Calculated properties

compound & symmetry & case & method & result \\
\hline
La$_2$GaSn & Amm2 & lattice fixed to that of Sr$_2$GaSn & HSE06 hybrid DFT & electronic density of states near the Fermi level (within about 0.2 eV) 0.817 states/eV per atom; mean Fermi speed 2.962 10⁵ m/s \\
BaSrCl$_4$ & R$\bar{3}$m & - & vdW-DF3-opt1 & bulk elastic modulus 37 GPa \\